trigonal tin technetium bromide (SnTc₂Br₆) (space group P3, No. 143) by r²SCAN => volume 29 Å³/atom
triclinic strontium chromium tin oxide (Sr₈CrSn₇O₂₄) (space group P1̄, No. 2) by r2SCANh => volume 13 Å³/atom
monoclinic Hf₄Sc₆RbCsN₁₂ (space group P2/m, No. 10) by GGA-PBEsol => volume 13 Å³/atom
Pb3CdI8 (space group P3m1) by r2SCAN+rVV10 => volume 42 Å³/atom